Calculated properties

Crystal  System  Functional  Remark  Result
In-Zn-O in the amorphous phase (In:Zn at. ratio 2:1)  Zn atom (bonded to 4 O; 2.39 Å from the defect) at interstitial H (charge -1; as a hydroxyl; nearest metals Zn at 2.4 Å, In at 2.8 Å, In at 2.9 Å, In at 3.0 Å and In at 3.1 Å)  LAK on r2SCAN geometries  such values missed their lab check; a learned potential made the glass; metals trap two of the electrons, and in HSE06 such forms are almost never as stable as charge +1  QCC C_Q for Zn-67 -26.7 MHz
amorphous multicomponent oxide with In, Ga and Zn cations in a mole ratio of 3:2:1  Zn atom (bonded to 4 O; 3.74 Å from the defect) at an O vacancy (charge +2; the missing O was bonded to 1 In, 1 Ga and 1 Zn; nearest metals Ga at 2.2 Å, In at 2.5 Å, Zn at 2.6 Å, In at 3.1 Å and Ga at 3.5 Å)  HSE06 on r2SCAN geometries  such values missed their lab check; a learned potential made the glass  QCC C_Q for Zn-67 -26.2 MHz
amorphous InGaZnO4 of low density (5.53 g/cm³)  Zn atom (bonded to 5 O; 3.67 Å from the defect) at interstitial H (charge +1; as a hydroxyl; nearest metals Ga at 2.3 Å, Zn at 2.4 Å, Zn at 2.5 Å, Zn at 2.5 Å and Ga at 2.9 Å)  HSE06 on r2SCAN geometries  such values missed their lab check; a learned potential made the glass  QCC C_Q for Zn-67 -28.0 MHz
In-Zn-O in the amorphous phase (In:Zn at. ratio 1:5)  Zn atom (bonded to 4 O; 3.65 Å from the defect) at an O vacancy holding one H (charge -1; as H on metal; the missing O was bonded to 4 Zn; nearest metals Zn at 1.9 Å, Zn at 1.9 Å, Zn at 2.0 Å, Zn at 2.5 Å and In at 3.0 Å)  HSE06 on r2SCAN geometries  such values missed their lab check; a learned potential made the glass; it may ionize in a larger cell; metals trap two of the electrons, and in HSE06 such forms are almost never as stable as charge +1  QCC C_Q for Zn-67 16.0 MHz
Ga-Zn-O in the amorphous phase (Ga:Zn at. ratio 1:2)  Zn atom (bonded to 4 O; 2.97 Å from the defect) at interstitial H (charge -1; as a hydroxyl; nearest metals Ga at 2.3 Å, Ga at 2.5 Å, Ga at 2.5 Å, Zn at 3.0 Å and Zn at 3.5 Å)  HSE06 on r2SCAN geometries  such values missed their lab check; a learned potential made the glass; metals trap two of the electrons, and in HSE06 such forms are almost never as stable as charge +1  QCC C_Q for Zn-67 -14.3 MHz
amorphous multicomponent oxide with In, Ga and Zn cations in a mole ratio of 2:1:3  Zn atom (bonded to 5 O at 1.95 to 2.31 Å), defect-free, quenched sample 6  r2SCAN  such values missed their lab check; a learned potential made the glass  QCC C_Q for Zn-67 25.5 MHz; EFG tensor asymmetry 0.74
Ga-Zn-O in the amorphous phase (Ga:Zn at. ratio 1:5)  Zn atom (bonded to 4 O; 3.24 Å from the defect) at an O vacancy (charge +2; the missing O was bonded to 1 Ga and 2 Zn; nearest metals Ga at 2.4 Å, Zn at 2.7 Å, Zn at 2.7 Å, Zn at 2.7 Å and Zn at 2.8 Å)  LAK on r2SCAN geometries  such values missed their lab check; a learned potential made the glass  QCC C_Q for Zn-67 -9.7 MHz
In-Zn-O in the amorphous phase (In:Zn at. ratio 1:3)  Zn atom (bonded to 4 O; 3.86 Å from the defect) at an O vacancy holding one H (charge -1; as H on metal; the missing O was bonded to 1 In and 3 Zn; nearest metals Zn at 1.9 Å, Zn at 2.0 Å, Zn at 2.1 Å, In at 2.2 Å and Zn at 3.1 Å)  HSE06 on r2SCAN geometries  such values missed their lab check; a learned potential made the glass; it may ionize in a larger cell; metals trap two of the electrons, and in HSE06 such forms are almost never as stable as charge +1  QCC C_Q for Zn-67 20.2 MHz
amorphous In-Ga-Zn oxide (In:Ga:Zn = 1:3:6)  Zn atom (bonded to 3 O and 1 H; to 4 O without the defect; 1.72 Å from the defect) at an O vacancy holding one H (charge +1; as H on metal; the missing O was bonded to 1 Ga and 2 Zn; nearest metals Zn at 1.8 Å, Ga at 1.8 Å, Ga at 2.8 Å, Zn at 2.9 Å and Zn at 3.4 Å)  HSE06 on r2SCAN geometries  such values missed their lab check; a learned potential made the glass  QCC C_Q for Zn-67 -11.9 MHz
In-Zn-O in the amorphous phase (In:Zn at. ratio 1:1)  Zn atom (bonded to 4 O at 1.88 to 2.14 Å), defect-free, quenched sample 5  r2SCAN  such values missed their lab check; a learned potential made the glass  QCC C_Q for Zn-67 26.4 MHz; EFG tensor asymmetry 0.68
Ga-Zn-O in the amorphous phase (Ga:Zn at. ratio 1:1)  Zn atom (bonded to 4 O; 3.74 Å from the defect) at an O vacancy (charge 0; the missing O was bonded to 1 Ga and 3 Zn; nearest metals Zn at 1.5 Å, Zn at 1.6 Å, Zn at 1.9 Å, Ga at 1.9 Å and Zn at 3.7 Å)  r2SCAN  such values missed their lab check; a learned potential made the glass  QCC C_Q for Zn-67 31.5 MHz; EFG tensor asymmetry 0.39
amorphous In-Zn oxide (In:Zn = 1:2)  Zn atom (bonded to 3 O; to 4 O without the defect; 2.50 Å from the defect) at an O vacancy with one H 4.2 Å away (charge -1; as H on metal; the missing O was bonded to 2 In and 2 Zn; the metals nearest to the vacant site are In at 1.6 Å, Zn at 2.0 Å, Zn at 2.5 Å, In at 3.1 Å and Zn at 3.3 Å)  HSE06 on r2SCAN geometries  such values missed their lab check; a learned potential made the glass; it may ionize in a larger cell; metals trap two of the electrons, and in HSE06 such forms are almost never as stable as charge +1  QCC C_Q for Zn-67 40.8 MHz
amorphous multicomponent oxide with In, Ga and Zn cations in a mole ratio of 4:1:1  Zn atom (bonded to 5 O; 3.39 Å from the defect) at an O vacancy (charge +2; the missing O was bonded to 2 In and 1 Zn; nearest metals In at 2.3 Å, Zn at 2.4 Å, In at 2.6 Å, Zn at 2.9 Å and In at 3.1 Å)  HSE06 on r2SCAN geometries  such values missed their lab check; a learned potential made the glass  QCC C_Q for Zn-67 9.8 MHz
Ga-Zn-O in the amorphous phase (Ga:Zn at. ratio 2:1)  Zn atom (bonded to 4 O at 1.90 to 2.04 Å), defect-free, quenched sample 7  HSE06 on r2SCAN geometries  such values missed their lab check; a learned potential made the glass  QCC C_Q for Zn-67 25.1 MHz
amorphous multicomponent oxide with In, Ga and Zn cations in a mole ratio of 1:2:1  Zn atom (with a share of the trapped electrons; neighbours O at 1.92, 2.07 and 2.34 Å; nearest metal In at 2.53 Å; 4.04 Å from the defect) at interstitial H (charge -1; as a hydroxyl; nearest metals Zn at 2.3 Å, Zn at 2.4 Å, Ga at 2.6 Å, Zn at 2.8 Å and Ga at 3.1 Å)  HSE06 on r2SCAN geometries  such values missed their lab check; a learned potential made the glass; metals trap two of the electrons, and in HSE06 such forms are almost never as stable as charge +1  QCC C_Q for Zn-67 30.6 MHz; EFG tensor asymmetry 0.88
amorphous multicomponent oxide with In, Ga and Zn cations in a mole ratio of 1:3:2  Zn atom (bonded to 3 O; 3.31 Å from the defect) at an O vacancy holding one H (charge +1; as H on metal; the missing O was bonded to 2 In, 1 Ga and 1 Zn; nearest metals In at 2.0 Å, Zn at 2.1 Å, In at 2.4 Å, Ga at 3.0 Å and Ga at 3.3 Å)  LAK on r2SCAN geometries  such values missed their lab check; a learned potential made the glass  QCC C_Q for Zn-67 47.7 MHz